Formula, Case, Functional, Remark, ⁷¹Ga quadrupolar coupling constant C_Q [MHz], Asymmetry parameter η of the electric field gradient tensor
In-Ga-O in the amorphous phase (In:Ga at. ratio 1:2), "Ga atom (bonded to 5 O; 2.62 Å from the defect) at an O vacancy holding one H (charge -1; as H on metal; the missing O was bonded to 2 In and 1 Ga; nearest metals In at 1.9 Å, In at 1.9 Å, Ga at 1.9 Å, In at 3.3 Å and Ga at 3.5 Å)", r²SCAN, "such values missed their lab check; a learned potential made the glass; metals trap two of the electrons, and in HSE06 such forms are almost never as stable as charge +1; the sign means little, as η is near 1", -21.9, 0.90